Simulation summary

r2SCAN gives S substituting for Sb (site 2 of 2) in Zn3Sb2 [P-1] (1 in 12) a near-Fermi-level density of states (DOS, window half-width ≈ 0.4 eV) of 0.098 states/eV per atom.